Simulation summary

Formula	Symmetry	Method	Remark	Alloy formation enthalpy from the P-62m parent compounds LaCO3F and LaSiO3F [meV per atom]
La3SiC2O9F3	Amm2, No. 38	SevenNet-l3i5 (machine-learned potential)	doubtful: the cell and its end members may not have kept one structure	6.389